rVV10 run on NaAcSbH [P-6m2], +1% uniaxial strain along [0001] finished: atomic volume = 24.3 Å³/atom
BEEF-vdW run on La2AlSi (lanthanum aluminum silicide) [Amm2] finished: atomic volume = 27.4 Å³/atom
LDA run on Ge3SeTe2 [P3m1] finished: atomic volume = 24.4 Å³/atom
PBEsol run on ScCuGa2 [R-3m] finished: atomic volume = 16.4 Å³/atom